Simulation summary

We ran r²SCAN on r²SCAN+rVV10 geometries on the adsorbed product of the step Si-H* + HfCl4 → Si-HfCl3* + HCl on Si(111), with one H on each top Si atom (coverage 0.87 per nm²) (remark: the product may have lower forms) and found that its adsorbate-induced vacuum level shift relative to the adsorbate-free surface is 0.02 eV.
We ran r²SCAN on r²SCAN+rVV10 geometries on the adsorbed product of the step O-AlMe2* + NH3 → O-AlMe(NH2)* + CH4 (earlier: AlMe3 monomer binds at O-H and loses Me as CH4) on α-cristobalite SiO2 (101) with silanol number α_OH = 4.9 nm⁻² (single silanols) (adsorbed at an areal density of 0.61/nm²) (remark: the product may have lower forms) and found that its adsorbate-induced vacuum level shift relative to the adsorbate-free surface is -0.18 eV.